Calculated properties

Q: What does r2SCAN give for LiCdPO4 (Pna21)?
A: The r.m.s. amplitude of vibration of phosphorus parallel to the a axis at 298 K is 0.079 angstrom, the rms displacement of P along the b axis at 298 K is 0.075 angstrom, the rms thermal displacement of P atoms parallel to c at 298 K is 0.080 angstrom, the r.m.s. amplitude of vibration of oxygen parallel to the a axis at 298 K is 0.101 angstrom, the rms displacement of O along the b axis at 298 K is 0.094 angstrom and the rms thermal displacement of O atoms parallel to c at 298 K is 0.103 angstrom.

Q: What does r2SCAN+rVV10 give for Ge2Sb2Se5 (P-3m1)?
A: The percent change in lattice parameter a per 1% change in volume is 0.20 and the axial strain εc (%) at a volume strain of 1% is 0.61.

Q: What does r2SCAN+rVV10 give for Cd2TeS (P-4m2) (remark: without LO-TO splitting)?
A: The highest Γ-point phonon frequency is 239 cm-1.

Q: What does r2SCAN give for AgCrTeF2 (P4/mmm) (for T = 300 K)?
A: The 50% thermal conductivity accumulation frequency is 107 cm-1 and the 90% thermal conductivity accumulation frequency is 257 cm-1.